Computed values

reaction Ru(Me-amd)2(CO)2* → Ru(CH3NC(CH3)NCH2)(Me-amd)(CO)2* + H* on Ru(10-15) precovered with 10.6 B per nm², 1.69 nm² cell, Me-amd: N,N'-dimethylacetamidinate by optB88-vdW//rev-vdW-DF2 (remark: the same calculation in rev-vdW-DF2 missed its lab check on clean surfaces' barriers; the barrier may be far too high, as the path may not begin at the reactant's lowest pose; the surface itself rearranges; the search may have missed a lower arrangement of the layer) -> apparent activation energy relative to the gas-phase reactant -2.53 eV
HCOOH(a) → HCO(a) + OH(a) on oxygen-precovered molybdenum (110) at 6.2 O nm⁻², surface cell area 1.12 nm² by RPBE//rev-vdW-DF2 (remark: the layer rearranges into a higher form than its reference, and a lower one may exist; any barrier to entering the layer is left out) -> apparent activation energy relative to the gas-phase reactant 0.13 eV